Ir (space group Fm-3m, cubic), interstitial carbon (C(i)) diffusion, rate-limiting transition state for 3D diffusion, C adjacent to 3 Ir by r2SCAN meta-GGA -> nearest C–Ir separation 1.86 angstrom, distance between the C atom and the closest Ir site of the perfect lattice 1.59 angstrom, C jump distance 1.66 angstrom